Simulation summary

Compound	Space group	Case	Functional	Remark	Result
isolated neutral Si–Re atom pair	-	most stable electronic state found, plus sign indicates excess positive charge on the Re side	scalar-relativistic r²SCAN	-	dipole moment (2 Å apart) 2.08 D
SrPtSb	P6̄m2	geometry optimized at the r²SCAN level	r²SCAN + SOC	without dispersion, so weakly bound layers or chains may lie too far apart	mean Fermi velocity 7.53 ×10⁵ m/s
F₂ on clean Cu₂O(111)	-	coverage 0.81 per nm², reacted: split into 2 × F (on Cu), 1 F-F bond opened	r²SCAN+rVV10	the gap nearly closes, so it's sensitive to the cell and method; distant slab atoms move, so it may depend on the cell's size; the surface is metastable, as it has a lower form	nonlocal dispersion term of the adsorption energy -0.10 eV
(100) face of β-ZrF₄	-	reaction Zr* + 4 F* + 2 pyridine(g) → Zr vacancy + ZrF4(py)2(g) (py = pyridine) at a top Zr atom (originally bonded to 6 F), 1.54 nm² supercell	ωB97M-V//r²SCAN+rVV10	not checked against measurements	overall reaction energy per atom removed 1.33 eV
bare Ru(0001)	-	reaction Ru(EtCp)2 → C14H17Ru* + H* (by C-H scission; Ru(EtCp)2 = bis(ethylcyclopentadienyl)ruthenium) at a full inhibitor layer of N,N-dimethylaniline (bound by PhNMe2 → C8H10N* + ½ H2; 1.9 per nm²), less one molecule per cell,, 1.57 nm² cell	rev-vdW-DF2//r²SCAN+rVV10	not checked against measurements	reaction energy (from the separated reactants to the adsorbed products) -1.58 eV
Al–Sc co-doped polar o-phase ZrO₂ (Pca2_1) with Al on 6.25% and Sc on 6.25% of cation sites, compensated by vacancies on 3.12% of O sites	-	zero pressure, one Zr₂₈Al₂Sc₂O₆₂ SQS	r²SCAN+rVV10	a more distorted form of the stress-free polar phase is lower	mean Born effective charge of Al 3.24 e; mean Born effective charge of Zr 5.29 e; mean Born effective charge of Sc 4.03 e; mean Born effective charge of O -2.62 e
reaction W(CH₃NCH₂)* → W* + CH₃NCH₂* on Si-terminated tetragonal WSi₂(112)	-	-	harmonic transition-state theory on r²SCAN+rVV10//rev-vdW-DF2	the same calculation in rev-vdW-DF2 missed its lab check on barriers; the surface itself rearranges; an earlier saddle may be higher	log10 of the backward rate constant in s⁻¹ (300 °C, per site at unit coverages) 8.8
alpha-quartz silica	-	F–F defect pair (F_O–F_O), charge +1, spin 1/2, about C1 symmetry, nucleus: O with 2 Si at 1.59 to 1.63 Å, 1.59 Å from the atom with the most spin, the lower in isotropic coupling's size of 2 such	HSE06	this charge is never the stable one	isotropic ¹⁷O hyperfine coupling a -38.6 MHz; axial ¹⁷O hyperfine coupling b (A∥ = a + 2b) -7.92 MHz; quadrupole coupling eQVzz/h of ¹⁷O -5.63 MHz; field-gradient asymmetry η 0.25; net spin on the atom (in its Voronoi cell) 0.048 electrons; net s spin on the atom (in its PAW sphere) 0.005 electrons
NH₂/H-terminated Si(100)-(2×1) (one of each per dimer, all NH₂ on the same side of the dimer row)	-	C atom (in C5H8O2; bonded to 2 C and O) of reacted acetylacetone (enol) (inserted into a surface Si-Si bond), θ = 0.85 nm⁻²	HSE06 ΔSCF on r²SCAN+rVV10 geometries	other products may be lower	core-level C 1s binding energy (from the vacuum level of the adsorbate-free surface, calibrated to one measured line) 290.40 eV
TiN(111), with a full layer of O in the places of the next N, and H on one O in three	-	B atom (bonded to 3 F, and to O of the surface) of intact adsorbed BF3, coverage 1.08 per nm²	RPBE ΔSCF on r²SCAN+rVV10 geometries	not checked against measurements; an idealized termination	core-level B 1s binding-energy shift (relative to B bonded to 3 F in gaseous BF3, after adding the adsorbate-free surface's work function) -5.25 eV
the Mo adatom on bcc Mo(111)	-	in a larger cell of 135 sites, ideal cut	PBEsol	the same calculation in r2SCAN missed its lab check; this ideal face wouldn't be stable in equilibrium	migration barrier 2.04 eV
InGaZnO₄ (IGZO)	P2/m	Sn–O defect pair (Sn_In–Oᵢ), Ga and Zn ordered in rows, charge +1, on the In site with 6 O at 2.15 to 2.21 Å and the O site with 1 Ga at 1.94 Å and 3 In at 2.21 to 2.23 Å, atom: O with 1 O at 1.45 Å, 1 Ga at 1.91 Å and 1 In at 2.18 Å, part of the defect	PBEsol ΔSCF on r²SCAN geometries	such values missed their lab check	core-level O 1s binding-energy shift (relative to the mean over O's sites in the perfect crystal) 2.11 eV